| compound | system | functional | remark | contribution of the gas-phase electronic energy to Δ‡G at T = 25 °C [kJ mol⁻¹] | implicit solvation contribution to the free energy barrier at 25 °C [kJ mol⁻¹] | ZPE part of the Gibbs barrier (25 °C) [kJ mol⁻¹] | thermal enthalpy contribution to ΔG‡ at 25 °C [kJ mol⁻¹] | -TΔS term in the Gibbs free energy barrier at 25 °C [kJ mol⁻¹] |
|---|---|---|---|---|---|---|---|---|
| wet-etch step in which aqueous HF₂⁻ and NH₄⁺ together break the Si-Ge bond of the SiGe model SiH₂(GeH₃)-GeH₃ | associative reaction path, 1 M etchant as a preformed complex, 3 added explicit waters | ωB97M-V/SMD//B3LYP-D4 | this method missed its lab check; rough, as its top isn't a saddle; ωB97M-V's barriers for Ge and SiGe are far above those from measured etch rates | 123.2 | -83.0 | -2.2 | 2.1 | 45.7 |
| the aqueous cleavage of the Si-Br bond of SiH3-Br by OH⁻ | 3 further explicit waters, etchant at 1 mol/L, direct path with no adduct | ωB97M-V/SMD//B3LYP-D4 | this method missed its lab check; rough, as its top isn't a saddle | -47.7 | 31.1 | 5.5 | 3.9 | 37.1 |